Task: estimate the r2SCAN meta-GGA result for an In atom (bonded to 7 O; 3.69 Å from the defect) at interstitial H (charge +1; as a hydroxyl; nearest metals Zn at 2.4 Å, Zn at 2.4 Å, In at 2.5 Å, Ga at 2.6 Å and Ga at 2.9 Å) in amorphous InGaZnO4 cooled from the melt at 3 K/ps (remark: such values missed their lab check, which had only other elements; a learned potential made the glass; includes a lasting rearrangement of the glass).
Answer: quadrupole coupling C_Q of ¹¹⁵In -142 MHz and field-gradient asymmetry η 0.61